Compound & Space group & Case & Method & Remark & Formation energy relative to that of interstitial C next to a vacancy of Ti, vacancy on the 4d Ti site [eV] \\
\hline
Ti5Si3 & P63/mcm, no. 193 & C on Si's site near Si on Ti's site, on one Ti 4d site & r²SCAN & not checked against measurements; probably only metastable against splitting into two defects & -0.67 \\